Computed values

Task: estimate the r²SCAN+rVV10 result for the reaction Se-Se + H2 → Se-H + H-Se of one molecule with one Se-Se bond in vitreous As₂Se₃ (at one 2.36 Å bond picked as typical, with the attacked Se bonded to 1 Se and 1 As, and the leaving Se to 1 Se and 1 As at an angle of 108° to the bond, before the molecule comes) (remark: a learned potential made the glass).
Answer: Bader charge of the attacked Se -0.19 e and Bader charge of the leaving Se -0.17 e